surface-hydroxylated m-ZrO₂(1̄11) having 4.5 bridging hydroxyls (OH) per nm² and then taking up 4.5 HCl/nm², in-plane supercell area: 1.33 nm2 by r2SCAN+rVV10 (remark: a rebuilt layer, which a real surface needn't reach; from a provisional projection) → mean H-O ICOHP for added H bonded to 1 O -8.97 eV, mean ICOBI per H–O bond, added H with 1 O neighbors 0.73
gas-phase reaction V(OMe)4 → VH(OMe)3 + HCHO by CCSD(T)//PBE0-D3(BJ) (remark: not checked against measurements) → heat of reaction at 298 K (ΔH, negative if exothermic) 221.6 kJ mol⁻¹
low-density amorphous InGaZnO₄ (4.75 g/cm³), Ga atom (bonded to 4 O; 2.68 Å from the defect) at an O vacancy (charge 0; the missing O was bonded to 1 In and 2 Ga; nearest metals Ga at 1.5 Å, In at 1.9 Å, Ga at 2.7 Å, Zn at 3.2 Å and Zn at 3.3 Å) by r2SCAN (remark: not checked against measurements; a learned potential made the glass; with the core hole its sign may differ) → Ga 1s binding energy shift without final-state effects, relative to the Ga average in the defect-free film 0.29 eV, initial-state Ga 1s core-level shift (CLS) from the same atom's binding energy in the pristine structure 0.23 eV
parallel bilayer of GaSe-type AlS on H-MoTe2 in AbA CaaC stacking, atomic planes listed from the bottom, A/B/C for anions, layers strained to share one in-plane unit cell by rev-vdW-DF2 (remark: not checked against measurements) → electrostatic potential difference (vacuum above minus vacuum below) 50.2 mV, interlayer shear phonon frequency with the layers treated as rigid 16.1 cm-1, interlayer breathing mode frequency in the rigid-layer approximation 32.6 cm-1
tetragonal GeO₂, H–N defect pair (Hᵢ–N_O), charge +1, spin 1/2, about Cs symmetry, nucleus: O with 3 Ge at 1.89 to 1.92 Å and 1 H at 2.14 Å, 2.67 Å from the atom with the most spin, mean of 2 alike by PBEsol on HSE06 geometries → ¹⁷O isotropic hyperfine coupling constant -6.22 MHz, axial component of the ¹⁷O hyperfine tensor, (A∥ − A_iso)/2 -5.04 MHz, oxygen-17 quadrupole coupling constant (QCC) 7.38 MHz, ∫(ρ↑ − ρ↓) dV over the atom's Voronoi cell 0.029 electrons
SiH₄ on clean 4H-SiC(112̄0), non-dissociative adsorption, θ = 0.93 nm⁻² by r2SCAN+rVV10 (remark: this method missed its lab check; at best metastable, as a reacted form is lower in r2SCAN+rVV10) → energy of adsorption, negative when adsorption is favorable -0.64 eV
gaseous FeF, name: iron monofluoride by ωB97M-V//ωB97X-D3(BJ) (remark: not checked against measurements; a ground state's spin is unsure) → IE_v 8.17 eV, adiabatic ionization energy 8.07 eV, EA_vert 1.50 eV, adiabatic electron affinity (EA_a) 1.54 eV
amorphous Si₃N₄ with surface densities of 4.3 NH₂ and 4.3 NH per nm², reaction [C5H7O2]* + RuCpEt(CO)2 → [C5H7O2]Ru(C5H5)Et(CO)* + CO (RuCpEt(CO)2 = dicarbonyl(cyclopentadienyl)(ethyl)ruthenium) at a full inhibitor layer of acetylacetone (enol) (bound by Hacac + NH2* → C5H7O2* + NH3; 3.4 per nm²), 1.16 nm² periodic slab model by HSE06-D3(BJ)//r2SCAN+rVV10 (remark: not checked against measurements; its edge-sharing tetrahedra may be unusually reactive; one patch of a glass that a learned potential made; the slab has a lower form) → ΔE, separated reactants → adsorbed products 1.15 eV, reaction energy from the separated reactants to the separated products 1.16 eV
wurtzite GaN, F–O defect pair (Fᵢ–O_N), charge +1, spin 1/2, about C1 symmetry, nucleus: Ga with 4 N at 1.95 to 1.96 Å, 2.7 Å from the atom with the most spin by r2SCAN on HSE06 geometries (remark: this charge is never the stable one; the sign means little, as η is near 1) → ⁶⁹Ga quadrupole coupling constant 2.86 MHz
hcp Ru(0001) / 7 atomic planes of N-terminated rock-salt TiN(111) / CsCl-type RuAl(110) junction, films in order from the bottom, supercell of 12/10/6 surface cells, strained ≤ 3.8% to match, close-packed rows of each film at 27° then 21° to those of the film below by r2SCAN (remark: an idealized interface) → interfacial interlayer distance at the lower Ru/TiN interface 1.75 Å, nearest-neighbour Ru–N spacing (minimum) between the underlying Ru and the TiN 1.96 Å, nearest-neighbour Ru–Ti spacing (minimum) between the underlying Ru and the TiN 2.86 Å
the gas-phase dissociation Hf(NH2)⁺ → Hf⁺ + NH2 by ωB97M-V//ωB97X-D3(BJ) (remark: not checked against measurements; spin-contaminated; an atom's spin-orbit lowering may be too small) → D(0 K) 4.61 eV
aqueous [Hf(C₁₀H₁₂N₂O₈)(H₂O)₂] complex, dodecahedral, singlet, ligand bound by 2 amine N and 4 carboxyl O; ligand, in any protonation state: ethylenediaminetetraacetate by B3LYP-D4/C-PCM with no outer waters → shortest Hf–O bond distance to the ligand's carboxyl O 2.116 Å, maximum bond length d(Hf–O) to the ligand's carboxyl oxygen 2.143 Å, distance from the Hf center to the coordinated amine nitrogen 2.459 Å, shortest Hf–O(water) distance 2.310 Å, longest Hf–water bond distance 2.316 Å